Simulation summary

Task: estimate the r²SCAN result for CuAl4As3TeSe (Imm2).
Answer: bulk modulus 71 GPa

Q: What does strained cells' stresses (r2SCAN+rVV10) give for Ag2MgSiTe4 (I-42m) (temperature: 600, bands: hse06, carriers: electrons, doping: 19)?
A: The input longitudinal modulus for the AMSET calculation is 64 GPa.

Task: estimate the r2SCAN+rVV10 result for Mg2PdAgGeSb (I2_12_12_1).
Answer: ρ_calc 6.26 g/cc, E_compound − E_competing phases 84 meV atom⁻¹, cohesive energy (E_coh) 3.35 eV per atom and electronic density of states at the Fermi level N(E_F) 0.36 per eV per atom

Q: What does r²SCAN give for the (20-21) surface plane of WMoC2 (P-6m2)?
A: The surface energy γ is 3.7 J m-2.

Task: estimate the r²SCAN result for Ni5Al6O14 (Pmma).
Answer: modulus of elasticity in shear 110 GPa and Young's modulus 281 GPa

Task: estimate the the Boltzmann equation for a metal (r2SCAN, scaled by Ziman's formula, with PBEsol's spin-orbit correction) result for WP (P42mc).
Answer: phonon-limited resistivity at 77 K from the Ziman formula (r2SCAN, including any spin-orbit correction) 2.62 μΩ·cm

Q: What does r²SCAN give for K4CaP14 (P1)?
A: The heat of formation is -0.5 eV per atom.

Q: What does r²SCAN give for ScAl2N3 (Pmn2_1)?
A: The ion-clamped dielectric constant is 5.40, the lowest optical phonon frequency ω_opt(Γ) is 125 cm-1, the max. Gamma-point phonon frequency (incl. LO/TO splitting) is 929 cm-1 and the average frequency ω_avg of the polar lattice vibrations is 374 cm-1.

Task: estimate the r2SCAN+U result for Sc3MoO6 (R-3).
Answer: ρ_calc 4.50 g/cc and E_compound − E_competing phases 18 meV atom⁻¹

Task: estimate the HSE result for LaTcO5 (Cmcm).
Answer: calculated electronic band gap 3.0 eV

Task: estimate the r2SCAN+rVV10, from the optical spectrum result for Rb4Ag3O2 (P321) (wavelength: 633, thickness: 10).
Answer: free-carrier plasma energy 3.18 eV

Q: What does phonons at Γ and the response to a field (r2SCAN+rVV10) give for CuAgAsP3 (P2_1/c) (temperature: 600, bands: hse06, carriers: electrons, doping: 19)?
A: The low-frequency dielectric constant used as input to AMSET is 16.4 and the effective POP energy is 15 meV.